Simulation summary

- a-InGaZnO₄ (cooling rate 270 K/ps), O atom (bonded to 2 Ga and 1 Zn; 3.58 Å from the defect) at an O vacancy (charge +2; the missing O was bonded to 3 In and 1 Zn; nearest metals In at 1.8 Å, Zn at 2.2 Å, In at 2.4 Å, In at 2.6 Å and Zn at 3.3 Å): r2SCAN (remark: such values missed their lab check; a learned potential made the glass; includes a lasting rearrangement of the glass) quadrupole coupling C_Q of ¹⁷O 5.03 MHz, field-gradient asymmetry η 0.79